a Si vacancy with added H near the interface of SiO2 on the polar faces of 4H-SiC, 0.7 Å into the 4H-SiC from interface 1, the Si face, (0001), of 4H-SiC against SiO2 by DFT-HSE06 (remark: one site in one model; a metastable level; the passivant doesn't stay bonded at the defect; the defect moves or rebonds away from this site; includes a wider rearrangement of the stack; its depth differs with its charge; this method missed its lab check) => Fermi level above the 4H-SiC VBM at which charge states +3 and +2 have equal formation energy 1.14 eV